According to r²SCAN, an As dangling bond (backed by one Al, one Ga and one In) with added Br near the interface of Al2O3 on As-terminated In0.5Ga0.5As(001) (0.8 Å into the In0.5Ga0.5As from interface 2, the lower As-terminated (001) face of In0.5Ga0.5As against Al2O3) (remark: one site in one model; the carrier is trapped on other atoms nearby; the site was built around H, so may be tight; a lower structure may be missing; the passivant also bonds to other atoms; a nearby site is lower; a lower state of another sort isn't counted; not checked against measurements) has a binding energy of Br relative to a free Br atom (positive if bound), charge state 0 before and after binding of 1.89 eV.

According to HSE, a complex of added bromine and a trivalent carbon center (back-bonded to three Si) near the interface in SiO2-covered polar-face 4H-SiC (depth 0.9 Å in the 4H-SiC, SiO2 on C-face (000-1), interface 2) (remark: one site in one model; the site was built around H, so may be tight; a lower structure may be missing; its depth differs with its charge; not checked against measurements) has a binding energy of Br relative to a free Br atom (positive if bound), charge state +1 before and after binding of 1.55 eV, a binding energy of Br relative to a free Br atom (positive if bound), charge state 0 before and after binding of 1.39 eV, a Br binding energy EB w.r.t. the free atom in the p-type limit (EF at the VBM of 4H-SiC, positive means bound) of 1.41 eV, an energy released on binding a free Br atom with the Fermi level in the middle of the 4H-SiC band gap of 1.39 eV and an Eb vs. free Br atom (EF = Ec of 4H-SiC, > 0 if bound) of 0.10 eV.